[r²SCAN+rVV10] CrRbP2Se3S4 (space group C2): spacing between the uppermost valence band and the next one of like spin = 0.05 eV
[r2SCAN meta-GGA] Sn3Pt2Sc3 (space group P-62m): Sc 3d PDOS per atom integrated over occupied states = 1.9, occupied Sc 3d band centre relative to E_F = -2.61 eV, Pt 5d PDOS per atom integrated over occupied states = 9.0, occupied Pt 5d band centre relative to E_F = -3.88 eV, Sn 5s PDOS per atom integrated over occupied states = 1.5, occupied Sn 5s band centre relative to E_F = -7.78 eV